{"compound": "cubic ScF₃", "method": "r²SCAN", "Kurtz–Perry effective second-harmonic generation coefficient d_KP [pm/V]": 0.00, "maximum SHG coefficient d for parallel pump and harmonic polarizations [pm/V]": 0.00}
{"compound": "24R-SiC", "space_group": "R3m", "method": "r²SCAN", "Kurtz–Perry effective second-harmonic generation coefficient d_KP [pm/V]": 6.26, "maximum SHG coefficient d for parallel pump and harmonic polarizations [pm/V]": 11.1, "Miller's delta [pm/V]": 0.036}
{"compound": "Sr₂Al₂SiO₇", "space_group": "P2₁, monoclinic", "method": "r²SCAN", "Kurtz–Perry effective second-harmonic generation coefficient d_KP [pm/V]": 0.21, "maximum SHG coefficient d for parallel pump and harmonic polarizations [pm/V]": 0.34, "Miller's delta [pm/V]": 0.037}
{"compound": "Mg₂InPN₄", "space_group": "Pmn2₁, orthorhombic", "method": "r²SCAN", "Kurtz–Perry effective second-harmonic generation coefficient d_KP [pm/V]": 2.27, "maximum SHG coefficient d for parallel pump and harmonic polarizations [pm/V]": 3.36, "Miller's delta [pm/V]": 0.045}
{"compound": "CaZn(AsO4)(OH)", "space_group": "P212121", "method": "r²SCAN", "Kurtz–Perry effective second-harmonic generation coefficient d_KP [pm/V]": 0.29, "maximum SHG coefficient d for parallel pump and harmonic polarizations [pm/V]": 0.40, "Miller's delta [pm/V]": 0.026}
{"compound": "ordered CdTe₀.₅S₀.₅", "space_group": "I4̄2d, tetragonal", "method": "r²SCAN", "Kurtz–Perry effective second-harmonic generation coefficient d_KP [pm/V]": 29.3, "maximum SHG coefficient d for parallel pump and harmonic polarizations [pm/V]": 40.0, "Miller's delta [pm/V]": 0.166}
{"compound": "Al₃AsSe₃", "space_group": "Cm, monoclinic", "method": "r²SCAN", "Kurtz–Perry effective second-harmonic generation coefficient d_KP [pm/V]": 11.6, "maximum SHG coefficient d for parallel pump and harmonic polarizations [pm/V]": 20.1, "Miller's delta [pm/V]": 0.089}
{"compound": "ullmannite-type BiIrSe", "method": "r²SCAN", "Kurtz–Perry effective second-harmonic generation coefficient d_KP [pm/V]": 80.2, "maximum SHG coefficient d for parallel pump and harmonic polarizations [pm/V]": 110, "refractive index": 4.574, "Miller's delta [pm/V]": 0.010}
{"compound": "BiRhS", "space_group": "P2₁3, cubic", "method": "r²SCAN", "Kurtz–Perry effective second-harmonic generation coefficient d_KP [pm/V]": 162, "maximum SHG coefficient d for parallel pump and harmonic polarizations [pm/V]": 222, "refractive index": 4.953, "Miller's delta [pm/V]": 0.012}
{"compound": "YInV₂O₈", "space_group": "I4̄m2, tetragonal", "method": "r²SCAN", "Kurtz–Perry effective second-harmonic generation coefficient d_KP [pm/V]": 0.11, "maximum SHG coefficient d for parallel pump and harmonic polarizations [pm/V]": 0.16, "Miller's delta [pm/V]": 0.003}
{"compound": "Ba₃CrO₆", "space_group": "Cmc2₁, orthorhombic", "method": "r²SCAN", "Kurtz–Perry effective second-harmonic generation coefficient d_KP [pm/V]": 18.2, "maximum SHG coefficient d for parallel pump and harmonic polarizations [pm/V]": 38.8, "Miller's delta [pm/V]": 0.682}
{"compound": "hexagonal GeO₂", "method": "r²SCAN", "Kurtz–Perry effective second-harmonic generation coefficient d_KP [pm/V]": 1.12, "maximum SHG coefficient d for parallel pump and harmonic polarizations [pm/V]": 1.63, "Miller's delta [pm/V]": 0.152}